gas-phase abstraction Ni(acac)2 + H → Ni(CH3C(O)CHC(CH2)O)(acac) + H2, acac: acetylacetonate by r²SCAN-D4//ωB97X-D3(BJ) (remark: the same calculation in ωB97M-V missed its lab check on activation energies; a ground state's spin is unsure) => ΔH‡(298 K) from separated reactants on the quartet surface -3.9 kJ/mol
gas-phase formation of Si(CH$_3$)(OCH$_3$)$_3$ and Al(CH$_3$O)(CH$_3$)$_2$ from Si(OCH$_3$)$_4$ and Al(CH$_3$)$_3$ via ligand exchange by ωB97M-V//ωB97X-D3(BJ) (remark: not checked against measurements) => enthalpy of the singlet transition state relative to the separated reactants at 298 K 19.4 kJ/mol
gas-phase reaction HfCp2Me2 + HF → HfCpMe2F + CpH by PBE0-D3(BJ) (remark: not checked against measurements; the barrier from the reactants' complex may be much higher) => ΔH‡ (298 K), one step, relative to separated reactants 57.1 kJ/mol, ΔS^‡ of the elementary step at 298 K and 1 bar, vs. separated reactants -131 J/(mol K)
gas-phase reaction ZnCl(OtBu) → ZnCl(OH) + Me2C=CH2 by ωB97M-V//PBE0-D3(BJ) (remark: not checked against measurements) => ΔH‡_298K for a single step 244.0 kJ/mol, G$_{TS}$ − G$_{reactants}$ at 298 K and 1 bar, single step 241 kJ/mol, G$_{TS}$ − G$_{reactants}$ at 500 K and 1 bar, single step 239 kJ/mol, G$_{TS}$ − G$_{reactants}$ at 700 K and 1 bar, single step 237 kJ/mol
gas-phase silylation Cu(hfac)(vtms) + SiH4 → Cu(SiH3)(vtms) + Hhfac, Hhfac: hexafluoroacetylacetone (enol), hfac: hexafluoroacetylacetonate, vtms: vinyltrimethylsilane, SiC5H12 by PBE0-D3(BJ)//ωB97X-D3(BJ) (remark: not checked against measurements; the saddle lies below the separated products) => enthalpy of the singlet transition state relative to the separated reactants at 298 K 116.0 kJ/mol
gas-phase reaction MoO(NMe2)4 → Mo(O)H(NMe2)3 + MeN=CH2 by CCSD(T)//PBE0-D3(BJ) (remark: not checked against measurements) => ΔH‡_298K for a single step 167.8 kJ/mol
the gas-phase reaction PH2(OiPr) → PH + iPrOH by r²SCAN-D4//PBE0-D3(BJ) (remark: not checked against measurements; the products need a change of spin) => ΔH‡_298K for a single step 249.4 kJ/mol
gas-phase reaction ScCl$_3$ + N$_2$H$_4$ → Sc(NH$_2$NH)Cl$_2$ + HCl by CCSD(T)//ωB97X-D3(BJ) (remark: the same calculation in ωB97M-V missed its lab check on activation energies; the saddle lies below the separated products; its basis overbinds saddles with such heavy atoms, so the barrier is probably too low) => enthalpy of the singlet transition state relative to the separated reactants at 298 K -27.0 kJ/mol
the gas-phase reaction MoO2Br2 + B(OH)(OSiH3)2 → MoO2(OB(OSiH3)2)Br + HBr, second reactant: a molecular model of boron's hydroxyl; surface modeled: silica by r²SCAN-D4//ωB97X-D3(BJ) (remark: not checked against measurements; another of the model's groups binds in the highest saddle, which may lie too low) => enthalpy of the singlet transition state relative to the separated reactants at 298 K 46.0 kJ/mol
gas-phase reaction WOCl4 + NH3 → WOCl3(NH2) + HCl by ωB97M-V//PBE0-D3(BJ) (remark: not checked against measurements; the barrier from the reactants' complex may be much higher) => ΔH‡ (298 K), one step, relative to separated reactants 61.2 kJ/mol, single-step Gibbs energy of the transition state relative to separated reactants at 298 K and 1 bar 104 kJ/mol, single-step Gibbs energy of the transition state relative to separated reactants at 500 K and 1 bar 133 kJ/mol, single-step Gibbs energy of the transition state relative to separated reactants at 700 K and 1 bar 162 kJ/mol
the gas-phase reaction NbMe5 + NH3 → NbMe4(NH2) + CH4 by PBE0-D3(BJ) (remark: not checked against measurements; the barrier from the reactants' complex may be much higher) => ΔH‡ (298 K), one step, relative to separated reactants 37.7 kJ/mol, ΔS^‡ of the elementary step at 298 K and 1 bar, vs. separated reactants -169 J/(mol K)
gas-phase reaction InH2Et → InH + C2H6 by PBE0-D3(BJ) (remark: not checked against measurements) => ΔH‡_298K for a single step 221.7 kJ/mol, one-step entropy change on activation at 298 K and 1 bar 3 J/(mol K)
the gas-phase reaction CH3NCHC(CH2)OH → CH3NCHCCH + H2O by RPBE//PBE0-D3(BJ) (remark: the same calculation in ωB97M-V missed its lab check on main-group barriers) => activation enthalpy ΔH‡ at 298 K, one step 323.5 kJ/mol
gas-phase reaction Rh(iPr-amd)(C2H4)2 + NH3 → Rh(NH2)(C2H4)2 + HiPr-amd, iPr-amd: N,N'-diisopropylacetamidinato by PBE0-D3(BJ) (remark: not checked against measurements; the saddle lies below the separated products; the barrier from the reactants' complex may be much higher) => ΔH‡ (298 K), one step, relative to separated reactants -2.1 kJ/mol, ΔS^‡ of the elementary step at 298 K and 1 bar, vs. separated reactants -166 J/(mol K)
gas-phase reaction Cu(acac)2 + H2 → CuH(acac) + Hacac, acac: acetylacetonato by PBE0-D3(BJ) (remark: not checked against measurements; the saddle lies below the separated products; oxidative addition wasn't searched) => ΔH‡ (298 K), one step, relative to separated reactants 115.3 kJ/mol, ΔS^‡ of the elementary step at 298 K and 1 bar, vs. separated reactants -98 J/(mol K)
gas-phase reaction Rh(allyl)3 + H2 → Rh(allyl)2H + propene by ωB97M-V//PBE0-D3(BJ) (remark: not checked against measurements; oxidative addition wasn't searched) => ΔH‡ (298 K), one step, relative to separated reactants 100.6 kJ/mol, single-step Gibbs energy of the transition state relative to separated reactants at 298 K and 1 bar 133 kJ/mol, single-step Gibbs energy of the transition state relative to separated reactants at 500 K and 1 bar 157 kJ/mol, single-step Gibbs energy of the transition state relative to separated reactants at 700 K and 1 bar 182 kJ/mol
gas-phase reaction Co(EtCp)2 → Co + [CH3][CH2][C]1[CH][CH][CH][CH]1[CH]1[CH][CH][CH][C]1[CH2][CH3] by r²SCAN+rVV10//PBE0-D3(BJ) (remark: the same calculation in ωB97M-V missed its lab check on main-group barriers; the saddle lies below the separated products; a ground state's spin is unsure; a bond opens before this saddle, over an unknown barrier; the products need a change of spin) => activation enthalpy ΔH‡ at 298 K, one step 267.5 kJ/mol
bimolecular gas-phase O-transfer step from WOCl$_4$ + CO to WCl$_4$ + CO$_2$ by r²SCAN-D4//ωB97X-D3(BJ) (remark: the same calculation in ωB97M-V missed its lab check on activation energies; part of the path wasn't followed, so the barrier may be higher; a far lower saddle may exist; strong spin-orbit coupling is left out) => enthalpy of the singlet transition state relative to the separated reactants at 298 K 123.7 kJ/mol
gas-phase reaction Ba(iPr-amd)2 + H2O → Ba(OH)(iPr-amd) + HiPr-amd, iPr-amd: N,N'-diisopropylacetamidinato by ωB97M-V//PBE0-D3(BJ) (remark: not checked against measurements; the saddle lies below the separated products; the reactants first form a complex; the barrier from the reactants' complex may be much higher) => ΔH‡ (298 K), one step, relative to separated reactants -70.9 kJ/mol, single-step Gibbs energy of the transition state relative to separated reactants at 298 K and 1 bar -28 kJ/mol, single-step Gibbs energy of the transition state relative to separated reactants at 500 K and 1 bar 2 kJ/mol, single-step Gibbs energy of the transition state relative to separated reactants at 700 K and 1 bar 32 kJ/mol
the gas-phase reaction Al(NiPr2)3 → AlH(NiPr2)2 + iPrN=CMe2 by ωB97M-V//PBE0-D3(BJ) (remark: not checked against measurements) => ΔH‡_298K for a single step 137.7 kJ/mol, G$_{TS}$ − G$_{reactants}$ at 298 K and 1 bar, single step 142 kJ/mol, G$_{TS}$ − G$_{reactants}$ at 500 K and 1 bar, single step 145 kJ/mol, G$_{TS}$ − G$_{reactants}$ at 700 K and 1 bar, single step 147 kJ/mol
gas-phase reaction Se(OEt)2 + NH3 → Se(NH2)(OEt) + EtOH by CCSD(T)//PBE0-D3(BJ) (remark: not checked against measurements; the barrier from the reactants' complex may be much higher) => ΔH‡ (298 K), one step, relative to separated reactants 139.5 kJ/mol
gas-phase reaction W(OtBu)6 + H2O → W(OH)(OtBu)5 + tBuOH by PBE0-D3(BJ) (remark: not checked against measurements; the barrier from the reactants' complex may be much higher) => ΔH‡ (298 K), one step, relative to separated reactants 162.0 kJ/mol, ΔS^‡ of the elementary step at 298 K and 1 bar, vs. separated reactants -193 J/(mol K)
the gas-phase addition MoO2I2 + CH3OH → MoO(CH3O)(OH)I2 by PW6B95-D3(BJ)//ωB97X-D3(BJ) (remark: not checked against measurements) => enthalpy of the singlet transition state relative to the separated reactants at 298 K 65.0 kJ/mol
gas-phase reaction AlH(CH$_3$)$_2$ + N$_2$H$_4$ → AlH(NH$_2$NH)(CH$_3$) + CH$_4$ by PW6B95-D3(BJ)//ωB97X-D3(BJ) (remark: the same calculation in ωB97M-V missed its lab check on activation energies) => enthalpy of the singlet transition state relative to the separated reactants at 298 K 14.7 kJ/mol